Simulation summary

TiNi2 (Cmcm) by HSE06 => ΔH_f -0.38 eV/atom
CrFe₄Pd (F4̄3m) by HSE06 => ΔH_f 0.13 eV/atom
Al₂NiRh (Cmmm) by LDA (remark: doubtful: it includes the strain energy of another functional's geometry) => ΔH_f -0.84 eV/atom
In₅NP₄ (R3m) by SevenNet-0 (machine-learned potential) => ΔH_f -0.06 eV/atom
RuNi2Ge4 (R-3m) by LDA => ΔH_f -0.22 eV/atom
BaGe₆Ir₂Sr (Amm2) by optPBE-vdW => ΔH_f -0.55 eV/atom
TaNb5In2 (I4/mmm) by HSE06 => ΔH_f -0.09 eV/atom
O₂PdRb₂ (Cmc2₁) by r2SCAN => ΔH_f -1.11 eV/atom
CaGe₂MgPt (I4̄m2) by HSE06 => ΔH_f -0.69 eV/atom
AsCs₃Ga₃H₃Sb₂ (R3) by LAK => ΔH_f -0.47 eV/atom
ordered Hf₀.₅Zr₀.₅Se₅ (Amm2) by rVV10 => ΔH_f -0.63 eV/atom
CoKTe₂ (R3m) by RPA@r2SCAN => ΔH_f -0.50 eV/atom